Simulation summary

## beta-trisilicon tetranitride in #176, substitutional Al on the Si site neighboring substitutional B on the Si site, charge -1, spin 1/2, about Cs symmetry, nucleus: N with 3 Si at 1.73 to 1.75 Å, 2.84 Å from the atom with the most spin, mean of 2 alike
DD-PBE0 on HSE06 geometries results
a_iso(¹⁴N): 4.46 MHz
axial part b of the ¹⁴N hyperfine interaction (A∥ = a_iso + 2b): 3.68 MHz
quadrupolar coupling constant CQ for nitrogen-14: -1.73 MHz
net spin within the atom's Voronoi cell: 0.062 electrons

## ZnInGaO4 (IGZO) in #160, substitutional Sr on the Ga site
DFT-HSE06 results
remark: a charge may not be stable; the carriers may be the host's own; the host's gap may be too narrow; not checked against measurements
(+/0) defect level above the top of the valence band: 0.54 eV
(+/0) defect level below the bottom of the conduction band: 2.52 eV

## fluorinated bixbyite Y2O3(111), with 3.1 F per nm², reaction YH2* + F* → Y vacancy + YH2F(g) at a top Y atom (originally bonded to 3 O and 3 F), 1.94 nm² cell
RPBE//r²SCAN+rVV10 results
remark: not checked against measurements
E_des of the etch product: 6.38 eV

## a shorted capacitor of polar (Pca21) Hf0.5Zr0.5O2 (111) between Ru(0001) electrodes, 6 cation planes thick, ordered alloy, hcp Ru strained to fit the film, abrupt single-domain model, polarization counted from cubic fluorite, with Sc in place of all the outermost cations and 1/2 O removed for each outermost cation at its top interface, polarized away from the top interface
LDA on r²SCAN+rVV10 geometries results
remark: not checked against measurements
out-of-plane electric field in the film (negative when opposite to the polarization): -1.3 MV/cm

## amorphous In2O3, H atom (neighbours In at 1.86 Å (which has 5 O), In at 1.93 Å (5 O); nearest O at 2.47 and 2.51 Å) at an O vacancy with one H 3.3 Å away (charge 0; as H on metal; the missing O was bonded to 3 In; the metals nearest to the vacant site are In at 1.6 Å, In at 2.1 Å, In at 2.4 Å, In at 3.1 Å and In at 3.8 Å)
LAK on r²SCAN geometries results
remark: a learned potential made the glass; this form is never the stable one in HSE06
s-like net spin within the atom's PAW radius: 0.003 electrons

## Ru(Me-amd)2(CO)2 adsorbed on Ru(10-15) precovered with 17.7 Si per nm², 1.69 nm² cell, Me-amd: N,N'-dimethylacetamidinate
rev-vdW-DF2 results
remark: this method missed its lab check on clean surfaces; an adsorbed state may be short-lived; the layer is metastable; the clean surface was searched harder than the layer; it binds differently on the clean surface
change in adsorption energy relative to the clean surface (positive = weaker binding): 3.27 eV

## Ge(100)-(2×1), with one F on each dimer atom, etch step (*Ge)2(*GeF)GeF + F(g) → (*Ge)(*GeF)GeF2 + *Ge• (F• breaking the Ge-Ge back bond), 1.28 nm² cell
r²SCAN+rVV10 results
remark: this method missed its lab check on barriers; no saddle was found; semilocal DFT tends to lower or remove radicals' barriers
activation energy from the initial state: 0.00 eV

## AlSb (aluminium antimonide) in #216, Al PKA, 4-fold coordinated by Sb, 144 atoms in the cell, 0 K, knock-on direction ≈3° from [100] and 53° from an outward bond vector, Sb atom 4.7 Å ahead and 2.0 Å off that line, one run with recoil energy 14.3 eV
PBEsol on r²SCAN geometries results
remark: not checked against measurements
trajectory's peak potential energy above that of the defect-free crystal: 10.05 eV

## Si3N4 on the polar faces of GaN, Si atom (bonded to 1 H at 1.48 Å and 4 N at 1.79 to 2.08 Å; bonded to the added H; 1.3 Å into the amorphous Si3N4 from the interface at the N face (000-1) of GaN) at interstitial H (charge -1; 1.0 Å into the amorphous Si3N4 from the interface at the N face (000-1) of GaN) in a stack
PBEsol ΔSCF on HSE06 geometries results
remark: atoms' shifts narrowly missed their lab check; one small model of the interface; the frozen core made Si's shifts 12% too large in test molecules
Si 2p chemical shift from the average binding energy in the bulk-like region of the amorphous Si3N4 in the absence of the defect: -0.40 eV
initial-state contribution to the Si 2p core-level shift relative to the mean line position inside defect-free amorphous Si3N4: -0.20 eV
core-hole relaxation contribution to the Si 2p chemical shift vs. the defect-free a-Si3N4 interior average: -0.20 eV

## SiO2 (amorphous, dried, strained and exposed Si, free OH: 1.4/nm²), C atom (bonded to 2 H, O and C; one of 4 alike) of intact adsorbed Si(OEt)4, 0.69 nm⁻² coverage
HSE06 ΔSCF on r²SCAN+rVV10 geometries results
remark: its lab check passed, but had no case like this; one small patch, and a learned potential made the glass; the surface is metastable, as it has a lower form; at best metastable, as a reacted form is lower
C 1s core-level binding energy (CLBE, from the surface's pre-adsorption vacuum level, aligned to one measured peak): 292.45 eV

## zinc-blende gallium monoarsenide in #216, substitutional Se on the As site neighboring a H interstitial, net spin moment: 0 μB for charge +2, 1 μB for charge +1, metastable defect configuration for charge +1
DFT-HSE06 results
remark: one charge is never the lowest (negative U); the pair isn't bound at some charges
(2+/+) defect level above the top of the valence band: 0.97 eV
(2+/+) defect level below the bottom of the conduction band: 0.38 eV

## Al_Ga defect near the interface between amorphous Al2O3 and the amorphous InGaZnO4 beneath it, 5-coordinated site (all O) in amorphous InGaZnO4, 2.2 Å away from interface 1
DFT-HSE06 results
remark: one site in one model
net spin magnetic moment in charge state 0: 0.00 μ_B
nearest-neighbor distance of the Al atom, to O, charge state 0: 1.743 Å
IAO charge of the Al atom, charge state 0: 1.17 e

## amorphous Ga-Zn-O with Ga:Zn = 5:1, O atom (bonded to 3 Ga; 2.87 Å from the defect) at an O vacancy holding one H (charge -1; as H on metal; the missing O was bonded to 2 Ga and 2 Zn; nearest metals Zn at 1.6 Å, Ga at 1.8 Å, Ga at 2.1 Å, Zn at 2.2 Å and Ga at 3.2 Å)
DFT-r2SCAN results
remark: not checked against measurements; a learned potential made the glass; metals trap two of the electrons; without the cell's charged background, about 0.2 eV higher per unit of positive charge; with the core hole its sign may differ
initial-state O 1s core-level binding energy shift relative to the O average in the defect-free film: 0.55 eV
initial-state contribution to the O 1s binding energy shift, referenced to the same atom with no defect present: 0.08 eV

## HfO2 (hafnium(IV) oxide) in #29, substitutional N on the O site, on O bonded to 4 Hf at 2.18 Å on average, magnetization 0 μB per cell at charge +5 and 1 μB per cell at charge +4, not the lowest-energy form at charge +5
HISS results
remark: it has rearranged away from the named sites; one charge is never the lowest (negative U); an unsure charge correction; a lower structure may be missing; such barriers missed their lab check, and real ones can be far lower
Eb,p (classical, CC diagram, q = +4 before capture): 0.16 eV
non-radiative hole-capture barrier by Marcus theory, starting from charge state +4: 0.16 eV

## (-111)-oriented monoclinic ZrO2 after surface hydroxylation (4.5 × 10¹⁴ OH/cm² in bridging sites), C atom (bonded to 2 H and 2 C) of intact adsorbed (3-aminopropyl)triethoxysilane, 0.75 nm⁻² coverage
r²SCAN ΔSCF on r²SCAN+rVV10 geometries results
remark: not checked against measurements; a bond of the surface opens
core-level C 1s binding-energy shift (relative to C bonded to 2 H and 2 C in gaseous APTES): -0.04 eV
initial-state part of the C 1s shift (relative to C bonded to 2 H and 2 C in gaseous APTES): 0.86 eV
final-state (screening) part of the C 1s shift (relative to C bonded to 2 H and 2 C in gaseous APTES): -0.90 eV

## additional He atom in a-WN, in one cell, at the most stable site, with nearby atoms N 2.33, N 2.40, N 2.44, W 2.45, N 2.48, N 2.60, N 2.63, N 2.64, W 2.93, W 2.98, W 3.07, W 3.07, W 3.12 Å away, without zero-point energy
PBEsol on rescaled r²SCAN geometries results
remark: not checked against measurements; a learned potential made the glass
solution energy at the most stable site per atom, relative to He gas: 0.52 eV